DFT results

Task: estimate the r²SCAN+rVV10 result for monoclinic Pt<sub>3</sub>Si (11-1) on a monoclinic MoO<sub>2</sub> (010) substrate.
Answer: work of separation per unit area 1.98 J/m^2, shortest film–substrate distance 1.66 Å and work function difference (Pt<sub>3</sub>Si minus MoO<sub>2</sub>) -0.775 eV

Q: What does r²SCAN+rVV10 with HSE06 band edges give for P-3m1 MgBr2(0001) on R-3m NaHoS2(0001) (remark: 4f levels left out)?
A: The hole barrier from MgBr<sub>2</sub> into NaHoS<sub>2</sub> is -4.02 eV and the electron barrier from NaHoS<sub>2</sub> into MgBr<sub>2</sub> is -1.67 eV.

Q: What does r²SCAN+rVV10 give for wurtz-stannite Cu<sub>2</sub>CdSiSe<sub>4</sub> (010) on a tetragonal Sr<sub>4</sub>P<sub>2</sub>O (110) substrate?
A: The work of separation per unit area is 0.375 J/m^2, the shortest film–substrate distance is 3.28 Å and the dipole-induced potential shift at the interface is 1.62 eV.

Q: What does r2SCAN give for Os3Hf on amorphous Al2O3 (remark: a learned potential made the glass)?
A: The vacuum work function of the electrode cleaved from the insulator is 3.82 eV and the unrelaxed work of adhesion is 2.62 J/m^2.

Task: estimate the r²SCAN+rVV10 result for P63/mmc ZrNi3(0001) on Fm-3m Au(111).
Answer: work of separation per unit area 3.23 J/m^2, shortest film–substrate distance 2.50 Å and work function difference (ZrNi<sub>3</sub> minus Au) -0.625 eV

Task: estimate the HSE06 + spin-orbit coupling result for the AlGaN (Al fraction 0.1875)/AlGaN (Al fraction 0.5625) interface, (0001) orientation, at the in-plane lattice constant of Al<sub>0.1875</sub>Ga<sub>0.8125</sub>N (remark: this method failed a lab check: barrier for holes).
Answer: hole barrier from Al<sub>0.1875</sub>Ga<sub>0.8125</sub>N into Al<sub>0.5625</sub>Ga<sub>0.4375</sub>N 0.251 eV

Q: What does r²SCAN+rVV10 give for a bilayer with PtS<sub>2</sub> on top of HfNCl?
A: The areal binding energy is 13.4 meV/Å², the vdW gap width is 3.36 Å and the interface dipole (ID) is 0.0972 eV.

Task: estimate the r²SCAN+rVV10 with HSE06 band edges result for trigonal Ge<sub>2</sub>Sb<sub>2</sub>Te<sub>5</sub> (0001)/monoclinic As<sub>2</sub>S<sub>3</sub> (010).
Answer: hole barrier from Ge<sub>2</sub>Sb<sub>2</sub>Te<sub>5</sub> into As<sub>2</sub>S<sub>3</sub> 1.35 eV and electron barrier from As<sub>2</sub>S<sub>3</sub> into Ge<sub>2</sub>Sb<sub>2</sub>Te<sub>5</sub> -1.03 eV

Task: estimate the r²SCAN+rVV10 with HSE06 band edges result for trigonal CaI<sub>2</sub> (0001)/rhombohedral AgInO<sub>2</sub> (01-12).
Answer: hole barrier from CaI<sub>2</sub> into AgInO<sub>2</sub> -0.892 eV and electron barrier from AgInO<sub>2</sub> into CaI<sub>2</sub> 1.77 eV

Task: estimate the r²SCAN+rVV10 result for Pmmn CuTe(001) on I4/mmm Bi2O2Se(101) (remark: this method failed a lab check: work of separation).
Answer: work of separation per unit area 0.316 J/m^2

Task: estimate the r2SCAN result for monoclinic Cd<sub>2</sub>Ge<sub>2</sub>AsP<sub>3</sub> [C2, monoclinic].
Answer: net magnetic moment μ 0.00 μ_B/atom

Task: estimate the HSE06 with r²SCAN's spin-orbit shift result for a bilayer with CaI<sub>2</sub> on top of MoSeTe.
Answer: calculated band gap E<sub>g</sub> of MoSeTe 1.59 eV and calculated band gap E<sub>g</sub> of CaI<sub>2</sub> 4.65 eV

Q: What does r²SCAN+rVV10 give for cubic AuZn (110) on a rhombohedral BaTiO<sub>3</sub> (11-20) substrate?
A: The shortest film–substrate distance is 1.91 Å and the dipole-induced potential shift at the interface is 1.06 eV.

Q: What does r²SCAN+rVV10 give for Pb (111)/Ti-terminated Ti<sub>2</sub>AlC (0001)?
A: The interface separation energy is 2.76 J/m^2, the metal–substrate work of adhesion W<sub>a</sub> (not exceeding 2σ_metal) is 0.931 J/m^2, the Young–Dupré contact angle is 0 deg and the interfacial spacing d is 2.47 Å.

Task: estimate the r²SCAN+rVV10 result for C15 NdPt<sub>2</sub> (110) on a fcc Au (110) substrate, fit 3.
Answer: work of separation per unit area 2.83 J/m^2, shortest film–substrate distance 2.69 Å and work function difference (NdPt<sub>2</sub> minus Au) -1.11 eV

Task: estimate the r²SCAN+rVV10 result for orthorhombic PbO (100) on a cubic Rb<sub>2</sub>S (111) substrate.
Answer: work of separation per unit area 0.187 J/m^2, shortest film–substrate distance 3.65 Å and dipole-induced potential shift at the interface 0.714 eV

Q: What does r²SCAN+rVV10 give for orthorhombic Ca<sub>2</sub>Ge (001) on a monoclinic TaON (100) substrate?
A: The work of separation per unit area is 1.31 J/m^2, the shortest film–substrate distance is 2.20 Å and the dipole-induced potential shift at the interface is -2.31 eV.

Task: estimate the r²SCAN+rVV10 with HSE06 band edges result for cubic CaSe (100)/orthorhombic Ca<sub>2</sub>SiO<sub>4</sub> (100).
Answer: hole barrier from CaSe into Ca<sub>2</sub>SiO<sub>4</sub> 2.44 eV and electron barrier from Ca<sub>2</sub>SiO<sub>4</sub> into CaSe -0.644 eV

Task: estimate the r2SCAN result for a ZrSi<sub>2</sub>/BP (001) Schottky junction.
Answer: specific interfacial energy 0.788 J/m^2

Q: What does r²SCAN with HSE06 band edges give for a Zr<sub>2</sub>Si/SiGe (110) Schottky junction?
A: The Schottky barrier height for electrons is 0.600 eV and the Schottky barrier height for holes is 0.434 eV.

Task: estimate the r²SCAN+rVV10 result for I4/mmm In(001) on P4/mmm Ba2Nb5O9(001).
Answer: work of separation per unit area 0.909 J/m^2, shortest film–substrate distance 3.47 Å and work function difference (In minus Ba<sub>2</sub>Nb<sub>5</sub>O<sub>9</sub>) 2.08 eV

Q: What does r²SCAN+rVV10 give for hexagonal Ti (0001) on a cubic InP (110) substrate (remark: this method failed a lab check: work of separation)?
A: The work of separation per unit area is 2.79 J/m^2.

Q: What does r²SCAN+rVV10 give for I4/mmm Ca4Sb2O(001) on Fddd BaAu2P4(001)?
A: The shortest film–substrate distance is 2.53 Å.

Task: estimate the r²SCAN+rVV10 result for eulytite-type Bi<sub>4</sub>Ge<sub>3</sub>O<sub>12</sub> (110) on a zinc-blende AlSb (110) substrate.
Answer: work of separation per unit area 0.953 J/m^2, shortest film–substrate distance 1.71 Å and dipole-induced potential shift at the interface -0.172 eV